First-principles data

When neutral antisite iron on the nickel sublattice in hexagonal MnFe2Ni in P-6m2, no. 187 (supercell of 36 atoms) is calculated with GGA-PBEsol (remark: doubtful: two programs disagree under PBEsol), the total spin magnetic moment of the cell is 12.02 μB.
We ran r2SCAN+rVV10 on the (001) orthorhombic Sr2Bi3 surface in Pnna, no. 52 (6.6 Å thick layer) (remark: doubtful: it includes the strain energy of another functional's geometry) and found that its specific surface energy is 0.79 J/m^2.
We ran GGA-PBEsol on a neutral O vacancy (next to 2 Mn and 1 Ti) in TiMnO4 in P21/c (36-atom cell, from the pure elements) and found that its ΔEf is 3.03 eV.
We ran HSE on mercury-site copper in monoclinic mercuric cyanamide (HgCN2) in P21/c, no. 14 (1/8 substitution) (remark: doubtful) and found that its calculated largest Eg near the Fermi energy is 2.071 eV.
When monoclinic TiAl5 in C2/m, no. 12 is calculated with r²SCAN, the average volume per atom is 16.0 Å³ per atom.
When cubic Cs2InCrI6 in Fm-3m, no. 225 is calculated with GGA-PBEsol (remark: not the ground state), the calculated largest Eg near the Fermi energy is 0.548 eV and the calculated energy of the lowest unoccupied state relative to the highest occupied state is 0.548 eV.
We ran GGA-PBEsol on a neutral cadmium vacancy (site 3 of 3) in triclinic Pb4Cd3S5Te2 in P1, no. 1 (28-atom supercell, referenced to the pure elements) and found that its ΔEf is 1.84 eV.
When monoclinic La2Cu2O5 in C2/m, no. 12 is calculated with SevenNet-0 (machine-learned potential), the Hill-averaged shear modulus GH is 43.80 GPa, the E_VRH is 115.5 GPa, the isotropic Poisson ratio (VRH) is 0.318, the longitudinal sound speed in the polycrystalline material is 5.117 km/s, the shear sound speed (polycrystalline) is 2.642 km/s and the θD^el is 363.2 K.
When gallium-site germanium in rhombohedral GaAl2BAs4 in R3m, no. 160 (1/4 substitution) is calculated with mBEEF, the calculated largest Eg near the Fermi energy is 0.770 eV and the calculated energy of the lowest unoccupied state relative to the highest occupied state is 0.000 eV.
When the (001) tetragonal K2MgH4 surface in I4/mmm, no. 139 (6.7 Å thick layer) is calculated with LAK, the EA is 0.46 eV.
We ran GGA-PBEsol on the (010) cupric molybdate-III surface in P-1, no. 2 (14.5 Å thick layer) (remark: not the ground state) and found that its spin polarization ratio near the Fermi energy is -39.42 %.
When the (100) monoclinic MgPd2Ag6 surface in C2/m, no. 12 (11.5 Å thick layer) is calculated with r2SCAN+rVV10 (remark: doubtful: it includes the strain energy of another functional's geometry), the specific surface energy is 1.39 J/m^2.
We ran r2SCAN+D4 on the (010) surface of Cs2AgCl7 in I4/mmm (15.1 Å film) and found that its IP is 7.14 eV.
When the (100) tetragonal Y2MnAsO8 surface in I-4m2, no. 119 (3.5 Å thick layer) is calculated with r²SCAN, the EA is 4.62 eV.
We ran GGA-PBEsol on tetragonal RhNi in I41/amd, no. 141 and found that its near-Fermi-level density of states (DOS, window half-width ≈ 0.4 eV) is 1.624 states/eV per atom.
We ran r2SCAN+D4 on a neutral Al vacancy (site 2 of 2) in GaAl2N3 in P31m (36-atom cell, from the pure elements) (remark: doubtful: it includes the strain energy of another functional's geometry) and found that its ΔEf is 9.62 eV.